Crystal	Case	Theory	Remark	Interlayer relaxation between cation layers 1 and 2 relative to the bulk (numbered from the surface, averaged over both faces) [%]	Interlayer relaxation between cation layers 2 and 3 relative to the bulk (numbered from the surface, averaged over both faces) [%]	Interlayer relaxation between cation layers 3 and 4 relative to the bulk (numbered from the surface, averaged over both faces) [%]
unsupported monoclinic θ-Al₂O₃(001) film (C2/m, 6 cation layers)	indexed on a 11.8 × 2.9 × 5.6 Å cell, 2×1 cell, with 2 × (O replaced by NH) on each face per 34 Å² cell	r2SCAN+rVV10	not checked against measurements	0.8	-0.3	-0.1